HISS run on N on O's site in amorphous InGaZnO4 (cooled at 3 K/ps), at an O site originally bonded to Ga at 1.88 Å, Zn at 2.02 Å, Zn at 2.10 Å, In at 2.29 Å, Fermi level at the conduction band minimum, against ½N2 and ½O2 (remark: a learned potential made the glass; not checked against measurements, and a related check on crystals missed; a single hole may be bound too weakly; one site in one model) finished: formation energy (charge 0) = 4.68 eV
optB88-vdW//rev-vdW-DF2 run on CH3C(O)NC adsorbed on the Ru(10-15) surface (remark: the same calculation in rev-vdW-DF2 missed its lab check) finished: formation energy (against CH4(g), NH3(g), H2O(g) and H2(g)) = 2.50 eV
optB88-vdW//rev-vdW-DF2 run on NH2NH adsorbate on Ir(111) with an existing adlayer of 1.9 C5H4Me per nm², lateral cell area: 1.61 nm² (remark: the same calculation in rev-vdW-DF2 missed its lab check on clean surfaces) finished: formation energy (against NH3(g) and H2(g)) = 0.89 eV
rev-vdW-DF2 run on Mo(cyclo[C(CHCH3)CHCHCHCHCH])(PhEt) adsorbed on Mo(110) precovered with 9.1 O per nm², 1.75 nm² cell, PhEt: ethylbenzene (remark: this method missed its lab check on clean surfaces) finished: formation energy (against Mo(s), CH4(g) and H2(g)) = 13.40 eV